a 6-layer stack of MoS2 in AbA BcB CaC AbA BcB AbA stacking, sites lettered from the bottom, anions in capitals | rev-vdW-DF2 (remark: not checked against measurements; this method probably binds layers somewhat too strongly) | interlayer binding energy per van der Waals gap: 22.67 meV Å⁻²
2H-MoS2 (P63/mmc) with Se on 1% of the S sites (3.7×10²⁰ cm⁻³), bulk layered crystal, periodic array of neutral dopants, at the undoped r2SCAN+rVV10 lattice, no spin-orbit coupling | LAK on r2SCAN+rVV10 geometries (remark: not checked against measurements) | doped-to-undoped conduction band velocity ratio at the filling level for one electron per dopant, corrected for supercell band folding: 1.01 | spectral weight of the unfolded conduction band at the level corresponding to one electron per dopant: 100 % | fraction of conduction-band weight on selenium at the level one electron per dopant would fill to: 0.4 % | projected weight of the undoped conduction band on the atom to be replaced, at the level one electron per dopant would reach: 0.3 %
amorphous In2O3, O atom (bonded to 4 In at 2.08 to 2.24 Å), defect-free, melt-quenched sample 7 | HSE06 on r2SCAN geometries (remark: such values missed their lab check; a learned potential made the glass) | ¹⁷O QCC (C_Q): 2.65 MHz
single-layer α-In2Se3-structured Al2SSe2 with atomic planes Se/Al/S/Al/Se from the bottom up, initialized polar with the tetrahedrally coordinated metal underneath the octahedrally coordinated one, then relaxed | r2SCAN+rVV10 (remark: not checked against measurements) | valence band edge E_v at the zone centre relative to the vacuum above the top surface: -6.855 eV | vacuum-aligned CBM at M (top-side vacuum reference): -4.807 eV
wurtzite zinc monoxide (space group P6_3mc, #186), Pd at the Zn position, charge 0, spin 1, about Cs symmetry, nucleus: O with 3 Zn at 1.97 Å and 1 Pd at 2.14 Å, 2.14 Å from the atom with the most spin, mean of 2 alike | r2SCAN on HSE06 geometries | ¹⁷O quadrupole coupling constant: -2.00 MHz | spin-up minus spin-down electron count in the atom's Voronoi cell: 0.174 electrons
amorphous indium-gallium oxide (2:1 In:Ga), O atom (bonded to 2 In and 1 Ga; to 3 In and 1 Ga without the defect; 3.52 Å from the defect) at interstitial H (charge -1; as a hydroxyl; nearest metals Ga at 2.3 Å, In at 2.4 Å, In at 2.5 Å, In at 2.7 Å and In at 2.8 Å) | r2SCAN (remark: such values missed their lab check; a learned potential made the glass; it may ionize in a larger cell; metals trap two of the electrons, and in HSE06 such forms are almost never as stable as charge +1) | ¹⁷O QCC (C_Q): 4.87 MHz | quadrupolar asymmetry parameter η_Q: 0.62
gaseous SiH2(OSiMe3), name: dihydrido(trimethylsiloxo)silicon | G0W0@ωB97X-D3(BJ)//ωB97X-D3(BJ) (remark: not checked against measurements) | binding energy of occupied level 1, counted from the highest, with levels of like energy grouped: 8.2 eV | binding energy of occupied level 2, counted from the highest, with levels of like energy grouped: 10.8 eV | binding energy of occupied level 3, counted from the highest, with levels of like energy grouped: 11.0 eV | binding energy of occupied level 4, counted from the highest, with levels of like energy grouped: 11.9 eV | binding energy of occupied level 5, counted from the highest, with levels of like energy grouped: 12.8 eV | binding energy of occupied level 6, counted from the highest, with levels of like energy grouped: 13.2 eV
pristine monoclinic HfO2(001), Cl atom (bonded to Ta; Cl-Ta 2.31 Å) of intact adsorbed TaCl5, coverage = 0.95/nm2 | r2SCAN+rVV10 (remark: the surface is metastable, as it has a lower form; at best metastable, as a reacted form is lower) | height along the surface normal, measured from the adsorbate-free slab's topmost heavy atom: 3.9 angstrom
rearranged bare monoclinic ZrO2(001) after adsorption of 2.8 HCl/nm², surface unit cell of 1.07 nm² | RPBE//r2SCAN+rVV10 (remark: a rebuilt layer, which a real surface needn't reach) | ΔV_vac relative to the unmodified surface, referenced to the bulk-like potential in the slab interior: 0.07 eV
dinickel silicide (Ni2Si) (space group Pnma, #62), vacancy-mediated Mn diffusion, Ni-site species + V_Ni pair, cell setting with b < a < c | r2SCAN | q_Bader(Mn) at the transition state: 0.56 e | magnetic moment of Mn at the transition state: 3.41 Bohr magnetons | relaxation volume at the saddle point: 3.4 Å^3 | nearest manganese-silicon distance at the transition state: 2.28 angstrom | nearest manganese-nickel distance at the transition state: 2.43 angstrom
the reaction MoO2I2* → MoOI2* + O* on Mo(321) precovered with 5.4 Al per nm², 1.11 nm² cell | optB88-vdW//rev-vdW-DF2 (remark: the same calculation in rev-vdW-DF2 missed its lab check on clean surfaces' barriers; it may split as it lands) | activation barrier relative to the adsorbed reactant: 0.31 eV
SiH4* + I* → SiH3* + HI* on Mo/Si-terminated tetragonal MoSi2(110) | rev-vdW-DF2 | breaking Si-H bond distance at the TS: 2.85 angstrom | H-I bond length in the transition state (forming bond): 1.76 angstrom | magnitude of the imaginary frequency at the transition state in the rigid-slab approximation: 38 cm-1 | net atomic Bader charges summed over the adsorbate in the transition state: -0.53 e | zero-point energy correction to the forward activation energy: -0.03 eV
amorphous indium-gallium oxide (1:2 In:Ga), O atom (bonded to 1 In and 2 Ga; 3.24 Å from the defect) at an O vacancy (charge 0; the missing O was bonded to 1 In and 2 Ga; nearest metals Ga at 1.5 Å, In at 1.9 Å, Ga at 2.4 Å, In at 3.2 Å and Ga at 3.6 Å) | HSE06 on r2SCAN geometries (remark: such values missed their lab check; a learned potential made the glass) | ¹⁷O QCC (C_Q): 5.18 MHz
HfZrO4 (space group Pc), N on O's site next to Ti on Hf's site, polar orthorhombic phase, Hf and Zr in alternate (001) planes, charge 0, spin 1/2, on the O site with 2 Hf and 1 Zr at a mean 2.11 Å, about C1 symmetry, nucleus: N with 1 Ti at 1.94 Å, 1 Hf at 2.26 Å and 1 Zr at 2.29 Å, part of the defect and with the most spin | HSE06 (remark: this charge is never the stable one) | atomic p spin population ρ_p (PAW sphere): 0.534 electrons
CoSi2 (space group Fm-3m), added Ag atom, having taken the site of one Co, which it pushed off | LAK + defect scattering theory (remark: not checked against measurements; less reliable, as a host atom has left its site) | specific residual resistivity (dilute limit): 16.9 μΩ cm per at.%
rutile GeO2, clean (110) surface, ordered monolayer of the alcohol C12H26O (R-OH → RO* + H*, R = dodecyl, H* on a surface anion), 2.8 molecules per square nanometre, with 1 in the computational cell | rev-vdW-DF2 (remark: this kind of calculation missed its lab check; sensitive to the slab's thickness; such tilts were far too large) | chain tilt with respect to the substrate normal: 59 °
2H-aluminium nitride, complex formed by Ga at the Al position and Mg at the Al position, in the q = -1 charge state | r2SCAN | Bader partial charge q on one nitrogen atom lying 1.2 Å from the defect center: -2.17 e | Bader partial charge q on one nitrogen atom lying 2.1 Å from the defect center: -2.22 e | mean QTAIM charge q(N) of 2 atoms 2.6 Å from the centre of the defect: -2.39 e | mean QTAIM charge q(Al) of 4 atoms 2.7 Å from the centre of the defect: 2.41 e | mean QTAIM charge q(N) of 2 atoms 3.1 Å from the centre of the defect: -2.22 e | Bader partial charge q on one nitrogen atom lying 3.4 Å from the defect center: -2.39 e
the reaction C2H4* + O* → CH2CH* + OH* on Ir(100) | r2SCAN+rVV10//rev-vdW-DF2 (remark: the same calculation in rev-vdW-DF2 missed its lab check) | activation barrier from reactants adsorbed at infinite separation: 0.89 eV
O vacancy close to the Si(001)/Si2N2O interface, 4.5 Å from interface 1 on the amorphous Si2N2O side, bonded to 2 Si atoms, E_F at the valence-band top of Si, relative to molecular O2 | r2SCAN (remark: one site in one model; not checked against measurements) | formation energy (q = 0): 4.64 eV
rhombohedral perovskite lanthanum aluminium oxide, Nb at the Al position, each chemical potential set to the energy per atom of the pure element | HSE06 (remark: a hybrid suits this metal reservoir poorly; not checked against measurements) | defect formation energy with E_F halfway between the VBM and CBM: 0.95 eV | most stable charge state with the Fermi level at midgap: 2 e | ΔE_f(q = +2) with the Fermi energy at the VBM: -4.53 eV | ΔE_f(q = +1) with the Fermi energy at the VBM: -0.59 eV | ΔE_f(q = 0) with the Fermi energy at the VBM: 3.90 eV | ΔE_f(q = -1) with the Fermi energy at the VBM: 8.95 eV
monoclinic gallium sesquioxide, complex formed by Mg at the Ga position and Sn at the Ga position, charge +1, spin 1/2, on the Ga site with 6 O at a mean 2.00 Å and the Ga site with 6 O at a mean 2.00 Å, about C1 symmetry, nucleus: O with 2 Ga at 1.81 to 1.82 Å and 1 Mg at 1.98 Å, 2.89 Å from the atom with the most spin | r2SCAN on HSE06 geometries | ¹⁷O quadrupole coupling constant: 4.92 MHz | spin-up minus spin-down electron count in the atom's Voronoi cell: 0.059 electrons
gallium monophosphide (GaP) (space group F-43m, #216), Si on P's site at the P core of the Lomer edge dislocation, Burgers vector 1/2⟨110⟩, line along ⟨110⟩, glide plane (001), core structure: 5/7 ring, one defect per 15.4 Å of line | HSE06 on r2SCAN geometries (remark: not checked against measurements; the crystal between the cell's cores is strongly sheared) | ground-state charge of the core-segregated defect with E_F at the middle of the band gap: -1 e | most stable charge state in the bulk with the Fermi level at mid-gap: -1 e | Fermi level above the bulk VBM at which the defect in the bulk changes between charge states 0 and -1: 0.14 eV
reaction HfH(cyclo[CCHCHCHCH])Cp(NH)* → HfH(cyclo[CCHCHCHCH])(NH)* + (Cp)* on Hf/N-terminated HfN(100) | rev-vdW-DF2 (remark: the saddle has no imaginary mode on a rigid slab; the barrier may be too low, as DFT didn't follow the whole path) | breaking Hf-C bond distance at the TS: 2.98 angstrom | net atomic Bader charges summed over the adsorbate in the transition state: -1.51 e | zero-point energy correction to the forward activation energy: -0.02 eV
bare tetragonal SrTiO3(001), SrO-ended, ordered monolayer of the thiol C8H18S (R-SH → RS* + H*, R = octyl, H* on a surface anion), 4.95 molecules per nm², 3 per cell | rev-vdW-DF2 (remark: not checked against measurements; protons moved, so the layer isn't quite the equation's product) | per-molecule reaction energy ΔE_r (from the uncoated surface and gaseous reactant, ΔE_r < 0 favorable): -1.71 eV | monolayer formation energy per unit area from the uncoated surface and the gas (negative if favourable): -8.5 eV/nm²
Si0.5Ge0.5(100)-(2×1), with one H on each dimer atom, F atom (in F3S; bonded to S; F-S 1.59 Å) of reacted SF4 (split into F3S (on Ge) and F (on Si)), coverage 0.82 per nm² | r2SCAN ΔSCF on r2SCAN+rVV10 geometries (remark: its lab check passed, but had no case like this; one random arrangement of the alloy; other products may be lower; less sure, as electrons probably drifted into a level that the hole pulls down) | E_B(F 1s) (adsorbate-free surface E_vac = 0, calibrated to one experimental line): 691.04 eV
C (space group Fd-3m), Al on C's site next to N on C's site, charge -1, spin 1/2, about Cs symmetry, nucleus: C with 4 C at 1.53 to 1.55 Å, 2.35 Å from the atom with the most spin, mean of 2 alike | DD-PBE0 on HSE06 geometries | carbon-13 contact hyperfine coupling: 39.4 MHz | ¹³C anisotropic hyperfine parameter b (A∥ = a + 2b): 2.93 MHz | spin-up minus spin-down electron count in the atom's Voronoi cell: 0.030 electrons
second intermediate in the aqueous cleavage of the Si-O bond of Si(OH)3-OSn(OH)3 (a cluster model of a silicate of Sn) by water, 3 further explicit waters, in pure water, associative path; at this point: adduct | B3LYP-D4/C-PCM | d(Si–O) for the bond to the leaving group: 1.871 angstrom
intermediate in the aqueous cleavage of the Ge-Si bond of Ge(OH)3-SiH3 (a cluster model of SiGe) by HF2⁻ with NH4⁺, 3 further explicit waters, etchant at 1 mol/L, its parts already together, associative path; at this point: adduct | ωB97M-V/SMD//B3LYP-D4 | Wiberg bond index of the Ge–Si bond to the leaving group: 0.91 | IAO partial charge of the central Ge: 1.33 e | partial charge on the leaving silicon from intrinsic atomic orbital analysis: 0.41 e | Ge–F Wiberg index for the newly created bond: 0.34
SiH3CH3* dissociation to CH3* and SiH3* on the mixed Ni/Si termination of NiSi(010) (b < a < c setting) | r2SCAN+rVV10//rev-vdW-DF2 (remark: not checked against measurements; a pose with a barely broken bond is lower) | ΔE of reaction with adsorbates at infinite separation: -0.59 eV
4H-carborundum, Ir at the Si position, 4H polytype, charge 0, spin 1/2, on the hexagonal site of Si, about Cs symmetry, nucleus: C with 3 Si at 1.86 to 1.90 Å and 1 Ir at 1.99 Å, 1.99 Å from the atom with the most spin, mean of 2 alike | r2SCAN on HSE06 geometries (remark: in a test radical the isotropic part was over 25% off the all-electron value) | carbon-13 contact hyperfine coupling: -0.98 MHz | ¹³C anisotropic hyperfine parameter b (A∥ = a + 2b): 5.03 MHz
Al at the Σ3 STGB (boundary plane (111), tilt axis [1-10]) in bcc W, substituted for W, areal solute concentration 1.44 atoms/nm² | r2SCAN + Landauer transport (remark: this method missed its lab check on pure metals' clean boundaries; the functionals differ widely on the added resistance; may not be converged) | increase in resistance-area product over the clean boundary: 0.15 fΩ m² | area-specific resistance: 1.62 fΩ m² | average probability of electron reflection: 57.8 % | G/A (Landauer): 0.3574 ×10¹⁵ S/m²
amorphous gallium-zinc oxide (1:5 Ga:Zn), Zn atom (bonded to 4 O; to 5 O without the defect; 2.21 Å from the defect) at an O vacancy holding two H (charge 0; as two H on metals; the missing O was bonded to 1 Ga and 3 Zn; nearest metals Ga at 1.6 Å, Zn at 2.1 Å, Zn at 2.2 Å, Zn at 3.0 Å and Zn at 3.5 Å) | r2SCAN (remark: such values missed their lab check; a learned potential made the glass; includes a lasting rearrangement of the glass) | ⁶⁷Zn quadrupole coupling C_Q (eQV_zz/h): -36.8 MHz | quadrupolar asymmetry parameter η_Q: 0.36